1. Al3 Co4 Ge1(010) surface (space group Pmmm), outermost layer Co2AlGe, subsurface Co2Al2 and, on the other side, outermost layer Co2Al2, subsurface Co2AlGe: r2SCAN surface energy γ̄ (mean of top and bottom surfaces) 1.95 J/m^2, average tensile surface stress (τ11 + τ22)/2 3.0 N/m